r²SCAN gives baria (space group Cmcm) an elongation of the equilibrium crystal shape of 1.05, a degree of flatness of the equilibrium particle shape of 5.6, a proportion of the equilibrium particle surface occupied by the dominant facet type of 65 % and a formation energy E<sub>f</sub> of 5 nm NPs of -2.596 eV/atom.